Calculated properties

compound  symmetry  system  functional  computed VBM–CBM gap [eV]
WSTe  No. 160  +1% (0001) biaxial strain  HISS  0.79
Sn2PtSeS5  No. 8  -  HSE06 hybrid DFT  2.18